Simulation summary

compound  system  theory  remark  log10 of the reaction probability per collision from the gas (300 °C, if the layer doesn't block it)
the reaction HCOOH* → HCOO* + H* on Ir(111) precovered with 1.9 (MeCp) per nm²  1.61 nm² cell  harmonic transition-state theory on RPBE//rev-vdW-DF2  any barrier to entering the layer is left out  -6.6
the reaction H2O* → OH* + H* on Ru(10-15) precovered with 1.2 chd per nm²  1.69 nm² cell, chd: 1,3-cyclohexadiene  harmonic transition-state theory on optB88-vdW//rev-vdW-DF2  the same calculation in rev-vdW-DF2 missed its lab check on clean surfaces' barriers; any barrier to entering the layer is left out  -1.3
CH₃CH(CH₃)OH* → CH₃CH(CH₂)OH* + H* reaction on toluene-precovered (1.1 toluene/nm²) Mo(110)  1.75 nm² cell  harmonic transition-state theory on r2SCAN+rVV10//rev-vdW-DF2  the same calculation in rev-vdW-DF2 missed its lab check on clean surfaces' barriers; any barrier to entering the layer is left out; may be too fast, as any rise to the separated fragments isn't counted  -1.4
reaction (CH3)2NNH2* → N(CH3)2* + NH2* on Rh(111) precovered with 1.9 (MeCp) per nm²  1.57 nm² cell  harmonic transition-state theory on RPBE//rev-vdW-DF2  any barrier to entering the layer is left out; may be too fast, as any rise to the separated fragments isn't counted  -11.1